First-principles data

Q: What does DFT-r2SCAN give for β-sodium acid sulfate?
A: The mean Bader basin volume (Na) is 8.6 Å³, the mean Bader basin volume (H) is 1.6 Å³, the mean Bader basin volume (S) is 3.6 Å³ and the mean Bader basin volume (O) is 17.0 Å³.

Q: What does DFT-r2SCAN give for tetragonal Al2 Ba1 Ga2 (space group P4/nmm, no. 129)?
A: The mean Bader basin volume (Ba) is 26.1 Å³, the mean Bader basin volume (Ga) is 27.8 Å³ and the mean Bader basin volume (Al) is 15.9 Å³.

Q: What does DFT-r2SCAN give for trigonal Al1 Ga2 La3 O9 (space group P-3m1, no. 164)?
A: The mean Bader basin volume (La) is 17.2 Å³, the mean Bader basin volume (Ga) is 6.3 Å³, the mean Bader basin volume (Al) is 3.0 Å³ and the mean Bader basin volume (O) is 11.5 Å³.

Q: What does DFT-r2SCAN give for tetragonal Ag1 Pd9 Ta2 (space group P4/mmm, no. 123)?
A: The mean Bader basin volume (Ta) is 12.8 Å³, the mean Bader basin volume (Pd) is 15.8 Å³ and the mean Bader basin volume (Ag) is 15.6 Å³.

Q: What does r2SCAN+U give for CsK2NpO4 (space group C2/m)?
A: The mean Bader basin volume (Cs) is 34.0 Å³, the mean Bader basin volume (K) is 20.3 Å³, the mean Bader basin volume (Np) is 16.0 Å³ and the mean Bader basin volume (O) is 16.6 Å³.

Q: What does DFT-r2SCAN give for orthorhombic Mg1 Sc1 Y2 (space group Imm2, no. 44)?
A: The mean Bader basin volume (Y) is 25.0 Å³, the mean Bader basin volume (Sc) is 27.5 Å³ and the mean Bader basin volume (Mg) is 32.5 Å³.

Q: What does DFT-r2SCAN give for UO2Cl2 (space group Pnma)?
A: The mean Bader basin volume (U) is 15.6 Å³, the mean Bader basin volume (O) is 16.7 Å³ and the mean Bader basin volume (Cl) is 29.1 Å³.

Task: estimate the r2SCAN+rVV10 result for triclinic C14H15F6IrO (space group P-1, no. 2).
Answer: mean Bader basin volume (Ir) 21.6 Å³, mean Bader basin volume (H) 6.6 Å³, mean Bader basin volume (C) 8.6 Å³, mean Bader basin volume (O) 19.8 Å³ and mean Bader basin volume (F) 14.9 Å³

Q: What does DFT-r2SCAN give for tetragonal Co1 Mg2 (space group I4/mcm, no. 140)?
A: The mean Bader basin volume (Mg) is 8.4 Å³ and the mean Bader basin volume (Co) is 34.8 Å³.

Task: estimate the DFT-r2SCAN result for MgBeGeO4 (space group I-4).
Answer: mean Bader basin volume (Mg) 5.3 Å³, mean Bader basin volume (Be) 1.3 Å³, mean Bader basin volume (Ge) 7.7 Å³ and mean Bader basin volume (O) 15.4 Å³

Q: What does r2SCAN+rVV10 give for Sr3La3ScSe8 (space group R-3m)?
A: The mean Bader basin volume (Sr) is 19.4 Å³, the mean Bader basin volume (La) is 23.1 Å³, the mean Bader basin volume (Sc) is 11.6 Å³ and the mean Bader basin volume (Se) is 38.3 Å³.

Q: What does DFT-r2SCAN give for tetragonal Co1 Cs1 K2 O2 (space group I4/mmm, no. 139)?
A: The mean Bader basin volume (Cs) is 35.8 Å³, the mean Bader basin volume (K) is 19.3 Å³, the mean Bader basin volume (Co) is 24.8 Å³ and the mean Bader basin volume (O) is 17.8 Å³.

Q: What does DFT-r2SCAN give for orthorhombic Cl1 O10 P3 Sr3 (space group Pnma, no. 62)?
A: The mean Bader basin volume (Sr) is 17.0 Å³, the mean Bader basin volume (P) is 2.8 Å³, the mean Bader basin volume (O) is 15.8 Å³ and the mean Bader basin volume (Cl) is 31.0 Å³.

Task: estimate the DFT-r2SCAN result for Ba3Ga5 (space group P63/mmc).
Answer: mean Bader basin volume (Ba) 29.7 Å³ and mean Bader basin volume (Ga) 26.5 Å³

Task: estimate the r2SCAN+rVV10 result for rhombohedral Ca1 N2 Sn2 (space group R-3m, no. 166).
Answer: mean Bader basin volume (Ca) 11.5 Å³, mean Bader basin volume (Sn) 25.0 Å³ and mean Bader basin volume (N) 14.9 Å³

Task: estimate the DFT-r2SCAN result for Ca6RhAu2 (space group P-62m).
Answer: mean Bader basin volume (Ca) 16.5 Å³, mean Bader basin volume (Rh) 50.1 Å³ and mean Bader basin volume (Au) 47.7 Å³

Task: estimate the DFT-r2SCAN result for monoclinic Ag3 Ga3 Y1 (space group P2_1/m, no. 11).
Answer: mean Bader basin volume (Y) 16.3 Å³, mean Bader basin volume (Ag) 19.4 Å³ and mean Bader basin volume (Ga) 18.4 Å³

Q: What does DFT-r2SCAN give for orthorhombic Co2 Dy1 In1 (space group Pmma, no. 51)?
A: The mean Bader basin volume (Dy) is 17.4 Å³, the mean Bader basin volume (Co) is 14.3 Å³ and the mean Bader basin volume (In) is 26.1 Å³.

Task: estimate the DFT-r2SCAN result for trigonal Ni2 Se3 Zn1 (space group P-3m1, no. 164).
Answer: mean Bader basin volume (Zn) 15.5 Å³, mean Bader basin volume (Ni) 11.8 Å³ and mean Bader basin volume (Se) 21.9 Å³

Task: estimate the DFT-r2SCAN result for LaMg2N2 (space group P-3m1).
Answer: mean Bader basin volume (La) 22.0 Å³, mean Bader basin volume (Mg) 5.2 Å³ and mean Bader basin volume (N) 19.4 Å³

Q: What does DFT-r2SCAN give for orthorhombic Ca1 Ir5 Zn7 (space group Imm2, no. 44)?
A: The mean Bader basin volume (Ca) is 12.7 Å³, the mean Bader basin volume (Ir) is 20.0 Å³ and the mean Bader basin volume (Zn) is 13.0 Å³.

Task: estimate the r2SCAN+rVV10 result for monoclinic Pa3 Rb2 Se8 Tl1 (space group Cm, no. 8).
Answer: mean Bader basin volume (Rb) 29.3 Å³, mean Bader basin volume (Tl) 37.1 Å³, mean Bader basin volume (Pa) 21.1 Å³ and mean Bader basin volume (Se) 39.2 Å³

Q: What does r2SCAN+rVV10 give for triclinic C14H12AgN3O5 (space group P-1, no. 2)?
A: The mean Bader basin volume (Ag) is 22.9 Å³, the mean Bader basin volume (C) is 9.0 Å³, the mean Bader basin volume (O) is 15.4 Å³, the mean Bader basin volume (N) is 10.0 Å³ and the mean Bader basin volume (H) is 6.1 Å³.

Q: What does DFT-r2SCAN give for trigonal ordered Cs1.5Na0.5MoO4 (space group P-3m1, no. 164)?
A: The mean Bader basin volume (Cs) is 34.4 Å³, the mean Bader basin volume (Na) is 9.3 Å³, the mean Bader basin volume (Mo) is 11.1 Å³ and the mean Bader basin volume (O) is 19.0 Å³.

Task: estimate the r2SCAN+rVV10 result for Sr2CeThP4 (space group P2/m).
Answer: mean Bader basin volume (Sr) 19.4 Å³, mean Bader basin volume (Ce) 20.1 Å³, mean Bader basin volume (Th) 22.4 Å³ and mean Bader basin volume (P) 33.6 Å³

Q: What does DFT-r2SCAN give for orthorhombic Ga1 Mn5 Ti6 (space group Immm, no. 71)?
A: The mean Bader basin volume (Ti) is 11.1 Å³, the mean Bader basin volume (Mn) is 17.7 Å³ and the mean Bader basin volume (Ga) is 19.7 Å³.

Q: What does DFT-r2SCAN give for La2Rh3GaSi4 (space group P-4m2)?
A: The mean Bader basin volume (La) is 20.2 Å³, the mean Bader basin volume (Rh) is 20.6 Å³, the mean Bader basin volume (Ga) is 15.8 Å³ and the mean Bader basin volume (Si) is 15.2 Å³.

Task: estimate the r2SCAN+rVV10 result for triclinic As9 Cs12 In6 Nb1 (space group P-1, no. 2).
Answer: mean Bader basin volume (Cs) 38.5 Å³, mean Bader basin volume (Nb) 16.6 Å³, mean Bader basin volume (In) 30.5 Å³ and mean Bader basin volume (As) 39.7 Å³

Task: estimate the DFT-r2SCAN result for orthorhombic B2 Ru2 Y1 (space group Fddd, no. 70).
Answer: mean Bader basin volume (Y) 15.0 Å³, mean Bader basin volume (Ru) 18.0 Å³ and mean Bader basin volume (B) 10.2 Å³

Q: What does DFT-r2SCAN give for orthorhombic Nb1 O5 Rb1 Ti1 (space group Pnma, no. 62)?
A: The mean Bader basin volume (Rb) is 25.5 Å³, the mean Bader basin volume (Ti) is 7.1 Å³, the mean Bader basin volume (Nb) is 9.4 Å³ and the mean Bader basin volume (O) is 15.0 Å³.

Q: What does DFT-r2SCAN give for trigonal Ga1 In1 O6 Te1 (space group P-31c, no. 163)?
A: The mean Bader basin volume (In) is 11.8 Å³, the mean Bader basin volume (Ga) is 6.8 Å³, the mean Bader basin volume (Te) is 8.3 Å³ and the mean Bader basin volume (O) is 12.6 Å³.

Q: What does DFT-r2SCAN give for tetragonal F8 Hf1 Li2 Sr1 (space group I-4, no. 82)?
A: The mean Bader basin volume (Li) is 3.2 Å³, the mean Bader basin volume (Sr) is 15.6 Å³, the mean Bader basin volume (Hf) is 9.2 Å³ and the mean Bader basin volume (F) is 14.2 Å³.